When TcIrB4 (technetium iridium boride) (Pmm2) is calculated with GGA-PBEsol, the logarithmic mean energy of the phonons that couple is 25.0 meV, the London penetration depth without defects is 70 nm, the coherence length without defects is 53 nm, the spread of the superconducting gap over the Fermi surface is 55 % and the product of λ and the phonons' mean square energy is 1325 meV².

When ScRhCu3Zn intermetallic (R3m) is calculated with GGA-PBEsol, the logarithmic mean energy of the phonons that couple is 15.9 meV, the London penetration depth without defects is 61 nm, the coherence length without defects is 673 nm and the product of λ and the phonons' mean square energy is 147 meV².

We ran GGA-PBEsol on LaSn2 intermetallic (Cmmm) and found that its logarithmic mean energy of the phonons that couple is 8.5 meV, its London penetration depth without defects is 55 nm, its coherence length without defects is 730 nm and its product of λ and the phonons' mean square energy is 61 meV².

When tetragonal yttrium dicarbide is calculated with GGA-PBEsol, the logarithmic mean energy of the phonons that couple is 25.5 meV, the London penetration depth without defects is 35 nm, the coherence length without defects is 351 nm, the spread of the superconducting gap over the Fermi surface is 25 % and the product of λ and the phonons' mean square energy is 1111 meV².

We ran GGA-PBEsol on MoTc2Si (molybdenum technetium silicide) (Fm-3m) and found that its logarithmic mean energy of the phonons that couple is 18.5 meV, its London penetration depth without defects is 53 nm, its coherence length without defects is 207 nm, its spread of the superconducting gap over the Fermi surface is 71 % and its product of λ and the phonons' mean square energy is 240 meV².

We ran GGA-PBEsol on NaAlGe (sodium aluminum germanide) (P4/nmm) and found that its logarithmic mean energy of the phonons that couple is 12.8 meV, its London penetration depth without defects is 122 nm, its coherence length without defects is 2327 nm and its product of λ and the phonons' mean square energy is 124 meV².

When La3CaP2Te2 (R-3m) is calculated with GGA-PBEsol, the logarithmic mean energy of the phonons that couple is 17.4 meV and the product of λ and the phonons' mean square energy is 58 meV².

When Nb3TcCo2 (Fmm2) is calculated with GGA-PBEsol, the logarithmic mean energy of the phonons that couple is 17.8 meV, the London penetration depth without defects is 76 nm, the coherence length without defects is 34 nm, the spread of the superconducting gap over the Fermi surface is 33 %, the product of λ and the phonons' mean square energy is 301 meV² and the depairing current density without defects is 51 MA/cm².

When MgHfBi (P4/nmm) is calculated with GGA-PBEsol, the logarithmic mean energy of the phonons that couple is 11.1 meV and the product of λ and the phonons' mean square energy is 23 meV².

When hexagonal ε-niobium nitride is calculated with GGA-PBEsol, the logarithmic mean energy of the phonons that couple is 36.2 meV and the product of λ and the phonons' mean square energy is 339 meV².

We ran GGA-PBEsol on Ti3AlH (titanium aluminum hydride) (Pm-3m) and found that its logarithmic mean energy of the phonons that couple is 22.6 meV, its London penetration depth without defects is 77 nm, its coherence length without defects is 66 nm, its spread of the superconducting gap over the Fermi surface is 31 % and its product of λ and the phonons' mean square energy is 488 meV².

When Li2MgIn intermetallic (Fm-3m) is calculated with GGA-PBEsol, the logarithmic mean energy of the phonons that couple is 14.7 meV, the London penetration depth without defects is 35 nm, the coherence length without defects is 5993 nm and the product of λ and the phonons' mean square energy is 210 meV².